compound, symmetry, theory, result
C17H15FO3S, "P-1, #2", r²SCAN+rVV10, density of states effective mass for electrons 10 m_0; CB effective density of states at 300 K 8.4e+20 cm^-3; energy difference between the first and second conduction bands 0.00 eV; hole eff. mass 9.8 m_0; hole density-of-states effective mass 7.2 m_0; VB effective density of states at 300 K 4.9e+20 cm^-3
Ca10Si6F, "I-42m, #121", r²SCAN, density of electronic states at ε_F 0.57 per eV per atom
C16H8S3, "Pmn2_1, #31", r²SCAN+rVV10, ⟨V_Bader⟩(C) 10.7 Å3; ⟨V_Bader⟩(H) 6.4 Å3; ⟨V_Bader⟩(S) 24.6 Å3
LiCaTa2O6F, "Imma, #74", r²SCAN, Ca NQCC (absolute value) 2.25 MHz; maximum calcium nuclear quadrupole resonance (NQR) frequency 0.480 MHz; EFG V_zz (F) -0.54 ×10²¹ V/m²; F-site field-gradient asymmetry parameter 0.94
Na5MnS4, "Pmmn, #59", r²SCAN, bulk modulus 30 GPa
cryolite-type Na3GaF6, -, HSE06, calculated electronic band gap 8.6 eV
Sc4Zn2Ga5, P2/m, r²SCAN, EFG V_zz (Zn) 3.92 ×10²¹ V/m²; Zn-site field-gradient asymmetry parameter 0.81; Zn NQCC (absolute value) 11.6 MHz; maximum zinc nuclear quadrupole resonance (NQR) frequency 3.16 MHz
Ba4Mn3CmO12, "C2/m, #12", r²SCAN+U, Cm 5f orbital occupancy per atom 6.9; occupied Cm 5f band center relative to the VBM -1.83 eV; O 2p electron count per atom (filled states) 5.0; occupied O 2p band centre relative to the VBM -2.54 eV